DFT results

formula  space group  method  result
Y3Mg3PdPtCu  P-6  r2SCAN meta-GGA  absorption cross section per unit volume of a small sphere in water from 400 to 700 nm 24 μm²/μm³; absorption cross section per unit volume of a small sphere in water from 700 to 1350 nm 5.7 μm²/μm³
γ2-CoZn<sub>13</sub>  -  r2SCAN meta-GGA  mean Bader charge on cobalt atoms -0.40 e; mean Bader charge on zinc atoms 0.03 e
LiEuIrH<sub>6</sub>  F-43m  r2SCAN meta-GGA  modulus of rigidity (G) 9.9 GPa; tensile modulus 27.7 GPa; Poisson's ratio ν 0.39; density ρ 6.33 g cm⁻³; bulk modulus of elasticity 42.8 GPa; A<sub>U</sub> 5.0
Y3Mg3RhPdCu  P-6  r2SCAN meta-GGA  mean Bader charge on yttrium atoms 1.54 e; mean Bader charge on magnesium atoms 1.30 e; mean Bader charge on rhodium atoms -3.00 e; mean Bader charge on palladium atoms -2.53 e; mean Bader charge on copper atoms -2.99 e
Ba<sub>2</sub>YF<sub>8</sub>  C2/m  r2SCAN meta-GGA  partial DOS of Ba 5d states at E<sub>F</sub> per eV and Ba atom 0.025; partial DOS of Y 4d states at E<sub>F</sub> per eV and Y atom 0.034; partial DOS of F 2p states at E<sub>F</sub> per eV and F atom 0.97
CaScTiIr2  I-4m2  r2SCAN meta-GGA  reflectance (λ = 450 nm) 45 %; reflectance (λ = 550 nm) 45 %; reflectance (λ = 633 nm) 47 %; reflectance (λ = 650 nm) 47 %
RbBiCu<sub>2</sub>F<sub>8</sub>  I422  r²SCAN shifted to the HSE06 gap  long-wavelength refractive index 1.58; electronic dielectric constant 2.51; n at 589 nm 1.60; Δn(λ → ∞) 0.027; birefringence at 589 nm 0.032; constringence 46
monophosphate tungsten bronze W<sub>7</sub>O<sub>17</sub>(PO<sub>4</sub>)<sub>2</sub>  -  r²SCAN+U  DOS at the Fermi level 0.061 per eV per atom